{"formula": "wurtzite CoO(0001) with 5.7 bridging OH per nm² (a model of cobalt's native oxide) versus methylated amorphous SiO2 (a model of SiOCH), with 2.8 Si-CH3 and 1.4 OH per nm²", "case": "initial uptake of bis(ethylcyclopentadienyl)ruthenium after the inhibitor butanethiol (100 Pa; a full layer wherever it stays), precursor at 10 Pa", "xc": "transition-state theory on r2SCAN+rVV10 (no better than guessing on published processes)", "remark": "this method missed its lab check on sticking probabilities; first steps on ideal surfaces, not a film's selectivity; one patch of a glass that a learned potential made; the limits are for a further step that takes 1 s or no time; the slab may have a lower form; this approach missed its lab check on selectivity; uptake on SiOCH may be too high; uptake on oxidised Co may be too low", "lower limit of log10 of the uptake rate on oxidised Co over that on SiOCH at 150 °C": -57.3, "upper limit of lg(R_Co,ox/R_SiOCH) at T = 150 °C": -53.3}